[a mean-field microkinetic model on RPBE//rev-vdW-DF2 (worse than guessing on published processes)] thermal ALD of Ru on Ru(0001) from Ru(chd)(CO)3, then O2, then NH3, doses: 10 Pa for 2 s then 100 Pa for 10 s then 100 Pa for 10 s, with 5 s purges, chd: 1,3-cyclohexadiene (remark: this model missed its lab check; the model has no sink for the precursor's carbon, so any that stays limits growth; unlimited, CVD-like growth from an endless supply of gas): net number of Ru atoms deposited per unit area per cycle at 200 °C = 140 atoms/nm², net number of Ru atoms deposited per unit area per cycle at 300 °C = 2900 atoms/nm², net number of Ru atoms deposited per unit area per cycle at 400 °C = 16000 atoms/nm²